Computed values

r2SCAN+rVV10 gives a t-ZrO2 (110) slab in vacuum (P42/nmc, 6 cation layers) (indexed on a 3.6 × 3.6 × 5.2 Å cell, in-plane lattice relaxed, with areas as cut, bare) (remark: not checked against measurements; the k-mesh can miss a band edge) an ionization energy averaged over both surfaces of 7.64 eV, an electron affinity χ (two-surface average) of 3.85 eV and a computed band gap (counting any surface states) of 3.79 eV. one-shot HSE06 on r2SCAN+rVV10 orbitals and geometries gives a t-HfO2 (100) slab in vacuum (P42/nmc, 8 cation layers) (indexed on a 3.6 × 3.6 × 5.2 Å cell, with 1 H2O taken up on each face per 37 Å² cell) (remark: not checked against measurements; it may have no barrier to the lower form; sensitive to the arrangement of H; only metastable; the k-mesh can miss a band edge) an ionisation energy I measured to the upper of the slab's two vacuum levels of 8.43 eV, an ionization energy of the surface with the lower vacuum level of 7.32 eV, an EA (higher-vacuum-level surface) of 2.56 eV, an EA (lower-vacuum-level face) of 1.46 eV and a computed band gap (counting any surface states) of 5.86 eV. r2SCAN+rVV10 predicts that a free-standing (100) slab of monoclinic (P21/c) Hf0.5Zr0.5O2 with 8 cation layers (Hf and Zr in alternate planes, bare) (remark: the same calculation in HSE06 missed its lab check; the k-mesh can miss a band edge) has a mean bulk-based ionization potential (IP) of the top and bottom surfaces of 7.82 eV. one-shot HSE06 on r2SCAN+rVV10 orbitals and geometries gives a free-standing (110) film of 12 cation layers cut from anatase (I41/amd) TiO2 (bare) (remark: this method missed its lab check; the k-mesh can miss a band edge) a mean bulk-based ionization potential (IP) of the top and bottom surfaces of 7.99 eV. one-shot HSE06 on r2SCAN+rVV10 orbitals and geometries gives an unsupported (001) slab of rutile GeO2 (space group P42/mnm) containing 7 cation layers (bare) (remark: not checked against measurements; the k-mesh can miss a band edge) an ionization energy averaged over both surfaces of 8.15 eV, an electron affinity χ (two-surface average) of 5.61 eV and a computed band gap (counting any surface states) of 2.54 eV. r2SCAN+rVV10 predicts that a freestanding Ga2O3 membrane with (010) faces and 9 cation layers, taken from the β polymorph (C2/m) (indexed on a 12.2 × 3.0 × 5.8 Å cell, bare) (remark: the same calculation in HSE06 missed its lab check; the k-mesh can miss a band edge) has a mean bulk-based ionization potential (IP) of the top and bottom surfaces of 7.69 eV. r2SCAN+rVV10 predicts that an unsupported (101) slab of rutile SnO2 (space group P42/mnm) containing 5 cation layers (bare) (remark: the same calculation in HSE06 missed its lab check; the k-mesh can miss a band edge) has a mean bulk-based ionization potential (IP) of the top and bottom surfaces of 7.80 eV. one-shot HSE06 on r2SCAN+rVV10 orbitals and geometries gives a free-standing (10-11) film of 2 cation layers cut from hexagonal (P-3m1) La2O3 (indexed on a 3.9 × 3.9 × 6.1 Å cell, bare) (remark: not checked against measurements; the film left that phase as it relaxed, and what it became depends on the search; the k-mesh can miss a band edge) an ionization energy averaged over both surfaces of 5.71 eV, an electron affinity χ (two-surface average) of 1.21 eV and a computed band gap (counting any surface states) of 4.50 eV. r2SCAN+rVV10 gives a free-standing (001) film of 6 cation layers cut from θ (C2/m) Al2O3 (indexed on a 11.8 × 2.9 × 5.6 Å cell, 2×1 cell, with 3 H2O taken up on each face per 34 Å² cell) (remark: not checked against measurements; some molecules are loosely bound and turn easily; sensitive to the arrangement of H; the k-mesh can miss a band edge) an ionisation energy I measured to the upper of the slab's two vacuum levels of 7.42 eV, an ionization energy of the surface with the lower vacuum level of 6.94 eV, an EA (higher-vacuum-level surface) of 1.81 eV, an EA (lower-vacuum-level face) of 1.33 eV and a computed band gap (counting any surface states) of 5.61 eV.